Simulation summary

At the DFT (LDA) level, In2Ge2O5 (P-3m1) shows a heat of formation of -1.32 eV atom⁻¹.